Calculated properties

MgInSiN3 in Cc by DFT (LDA) → computed band gap 2.29 eV
Ta3WMo2 in P4/mmm, (110) surface, 9.0 Å film by EAM (force field) → surface energy 2.17 J/m²
orthorhombic As1 Fr1 Li2 in Pmmn, (0 1 0)-oriented surface, d_slab = 7.0 Å by DFT-PBEsol → surface energy 0.36 J/m²
Al3 Ti1, slab model of the (111) surface, around 9 angstroms thick, outermost aluminum swapped out for platinum by DFT-PBEsol → mean distance to the nearest neighbour 2.630 Å, height between the outermost atoms 6.929 Å, distance from a replaced site to the nearest atom of the rest of the film 2.596 Å
Zr3TiTe8, sheet by DFT-PBEsol → work function 4.86 eV
tetragonal Sn1 Ti2 Zn1 in P4/mmm, neutral Ti-site vacancy, cell size N_atoms = 32 by DFT-r2SCAN → mean outward shift of the defect site's first shell of neighbours -0.028 Å, largest shift of a host atom 0.052 Å
YInGeS4 in P21 by DSH → computed widest gap near the Fermi level 2.854 eV, computed gap between filled and empty levels 2.854 eV
TaPt2 in I4/mmm, (110) surface, 11.9 Å film by r²SCAN+SOC → density of states within about 0.2 eV of the Fermi level 0.476 states/eV per atom
orthorhombic NaHCN2 in Pbcm, P atom occupying a N lattice site (4-fold site), 6.25% P doping by B3PW91 → computed widest gap near the Fermi level 4.658 eV, computed gap between filled and empty levels 4.658 eV
tetragonal Au1 In4 Pd1 in P4/mmm by DFT-PBEsol → volume 22.2 Å³ per atom
monoclinic Al2 As5 Ga4 P1 in Pm by DFT-r2SCAN → lattice constant a 5.627 Å, lattice constant b 3.987 Å, lattice constant c 11.96 Å
monoclinic Ni1 Pd3 Se8 in C2/m, two-dimensional crystal, 1L nanosheet by DFT-r2SCAN (remark: doubtful: it includes the strain energy of another functional's geometry) → formation energy -0.27 eV per atom
tetragonal Al3 Co1 Ru2 in P4/nmm, neutral Ru antisite on the Al site (8-fold site), 24 atoms per supercell, pure elements as reference by GAM (remark: doubtful: it includes the strain energy of another functional's geometry) → formation energy 2.06 eV
monoclinic Au1 Ni3 Sn3 in Cm, (0 1 0)-oriented surface, d_slab = 6.0 Å by DFT-r2SCAN → mean distance to the nearest neighbour 2.531 Å, distance between the film's outermost nuclei 4.288 Å, shortest distance between two atoms 2.495 Å
trigonal Ag1 Al3 Ni1 Pt1 in P3m1, (11-20)-oriented surface, d_slab = 5.8 Å by DFT-HSE06 → density of states within about 0.2 eV of the Fermi level 0.312 states/eV per atom
fluorite-type PtSn2, Pb atom occupying a Sn lattice site, on 1 of 16 sublattice sites by DFT (LDA) → substitution energy 0.49 eV